DFT results

When B2NP [R3m] is calculated with PET-OMAD-S (machine-learned potential), the cell volume per atom is 9 Å3/atom. We ran r2SCAN on La3Si2 [P4/mbm] (-2.4% biaxial strain in the (001) plane) and found that its cell volume per atom is 27 Å3/atom.